Simulation summary

Formula	Functional	Remark	Minimum energy thermochemically required for the reaction at 0 K [eV]
the gas-phase dissociative electron attachment e⁻ + SiMe(vinyl) → SiMe + C2H3⁻	PBE0-D3(BJ)//ωB97X-D3(BJ)	not checked against measurements	3.01
gas-phase dissociative electron attachment e⁻ + PMe → P⁻ + CH3	ωB97M-V//ωB97X-D3(BJ)	not checked against measurements	2.01